First-principles data

Formula; Space group; System; Functional; Remark; Result; expt.
tetragonal Ba2O8Sr4Ti; I4/mmm; -; SevenNet-l3i5+D3(BJ) (machine-learned potential); -; bulk modulus K 86 GPa; -
monoclinic S4Sn3Te4Ti; C2/m; -; SG4; -; density of states within about 0.4 eV of the Fermi energy 0.404 states/eV per atom; -
CdNaO2Rb; -; (001) thin film, thickness t ≈ 7 Å (ordered-cell indices), Tl substitution at the outermost Rb sites; DFT (r2SCAN); -; VBM depth below vacuum 4.56 eV; -
monoclinic B2Ni3Pd; Pm; -; BEEF-vdW; -; V/N 10.5 Å³ per atom; -
monoclinic CoFe3P4; Pm; neutral P vacancy (VP) (site 3 of 4), 32 atoms per supercell; PBEsol+DMFT; -; "largest local d moment surviving at long times in the paramagnet 1.340 μ_B; largest instantaneous d-shell magnetic moment 1.986 μ_B"; -
tetragonal Ir2LaTi2; I4/mmm; neutral native Ti interstitial (Ti_i), 25-atom simulation cell, with respect to the elemental phases; MACE-MPA-0 (machine-learned potential); -; defect formation energy 1.86 eV; -
tetragonal Pt7Si2Zn; I4/mmm; -; MACE-MPA-0 (machine-learned potential); -; heat of formation -0.58 eV per atom; -
β-potassium tetrahydridoborate(001) slab; -; 13.0 Å thick; hybrid DFT (HSE06); -; calculated VBM–CBM gap 6.93 eV; -
orthorhombic BCoNi2; Cmcm; -; MACE-MPA-0 (machine-learned potential); -; heat of formation -0.19 eV per atom; -
trigonal BaGa2MgZn2(11-20) slab; P-3m1; 8.8 Å thick; DFT (PBEsol); -; density of states within about 0.2 eV of the Fermi energy 0.513 states/eV per atom; -
hexagonal Nb2S8TaW; P-6m2; Se on the S site (SeS) (site 3 of 4), substituted fraction x = 1/32; optB88-vdW; doubtful: the cells may differ in a second way, such as a distortion that only some of them made, so their differences needn't come from the stated change; density of states within about 0.4 eV of the Fermi energy 0.510 states/eV per atom; -
hexagonal delafossite CuO2Sc; -; Fe on the Cu site (FeCu), substituted fraction x = 1/8; hybrid DFT (HSE06); doubtful: the run may have ended in a false, metastable or unconverged electronic or spin state; "calculated largest spacing between adjacent energy levels near the Fermi level 1.021 eV; calculated ε(lowest unoccupied) − ε(highest occupied) 0.000 eV"; undoped CuO2Sc (phase not stated): optical gap 3.3 eV
monoclinic Mo3Ta4; C2/m; -; hybrid DFT (HSE06); -; calculated VBM–CBM gap 0.00 eV; -
Ca2GaGeAs; P21/m; -; DFT (LDA); -; density of states within about 0.2 eV of the Fermi energy 0.164 states/eV per atom; -
rhombohedral Al9CaSr4; R-3m; neutral Ca on the Sr site (CaSr) (14-fold site), 28-atom simulation cell, with respect to the elemental phases; hybrid DFT (HSE06); doubtful: it includes the strain energy of another functional's geometry; defect formation energy -0.03 eV; -
rhombohedral Cd3Mg2S5(11-20) slab; R-3m; 3.8 Å thick; DFT (PBEsol); -; VBM depth below vacuum 5.51 eV; -
tetragonal HfInIr2; I4/mmm; -; r2SCAN+D3(BJ)+SOC; doubtful: it includes the strain energy of another functional's geometry; heat of formation -0.75 eV per atom; -
trigonal Co8Mg3Nb; P3m1; neutral Mg vacancy (VMg) (next to 12 Co, 1 Mg and 3 Nb), 36-atom simulation cell, with respect to the elemental phases; r2SCAN+rVV10; doubtful: it includes the strain energy of another functional's geometry; defect formation energy 2.27 eV; -
monoclinic AcAlS3; C2/m; Cl on the S site (ClS) (next to 2 Al), substituted fraction x = 1/18; DFT (PBEsol); -; ΔE_sub 0.93 eV; -
rhombohedral AlGa2Ni4Y(10-10) slab; R-3m; 4.6 Å thick; DFT (r2SCAN); -; density of states within about 0.2 eV of the Fermi energy 0.653 states/eV per atom; -
Mn4AlGa3Ge4; I4mm; -; hybrid DFT (HSE06); -; magnetization M 1.24 Bohr magnetons per atom; -
tetragonal Al6As7Ga; I-4m2; neutral Li at an interstitial site (Li_i), 28-atom simulation cell, with respect to the elemental phases; SCAN+rVV10; doubtful: it includes the strain energy of another functional's geometry; defect formation energy 0.44 eV; -
BiSb3S3Te3; Pm; sheet, 2 layers; HISS+SOC; doubtful; CBM depth below vacuum 4.56 eV; -
orthorhombic MoSi6Zr2; C222; -; DFT (LDA); doubtful: it includes the strain energy of another functional's geometry; heat of formation -0.55 eV per atom; -
wolframite-type magnesium molybdate(010) slab; P2/c; 11.4 Å thick; DFT (PBEsol); -; CBM depth below vacuum 4.08 eV; -
orthorhombic Au4La2Ni3; Fmmm; -; DFT (PBEsol); -; calculated VBM–CBM gap 0.00 eV; -
Co7Nb2; -; (001) thin film, thickness ≈ 12 Å; PBEsol+DMFT; -; calculated VBM–CBM gap 0.00 eV; -
cubic Se8SiTa4; F-43m; As on the Si site (AsSi), substituted fraction x = 1/4; optB88-vdW; doubtful: it includes the strain energy of another functional's geometry; ΔE_sub -0.07 eV; -
Ruddlesden-Popper Ba2ZrO4; I4/mmm; Ta substituting for Zr, 1 in 5; DFT (PBEsol); -; "calculated largest spacing between adjacent energy levels near the Fermi level 2.847 eV; calculated ε(lowest unoccupied) − ε(highest occupied) 0.000 eV"; -
La3Pt2; R-3; neutral Pt-on-La antisite (14-fold site), 30-atom cell, La-rich; r2SCAN+SOC; doubtful: it includes the strain energy of another functional's geometry; defect formation energy 1.66 eV; -
tetragonal cobalt monotelluride; P4/nmm; free-standing 2D crystal, 1-layer; r2SCAN+rVV10; -; density of states within about 0.2 eV of the Fermi energy 1.162 states/eV per atom; -
trigonal Ag2BaCaZn2(11-20) slab; P-3m1; 4.7 Å thick; DFT (PBEsol); -; work function 3.23 eV; -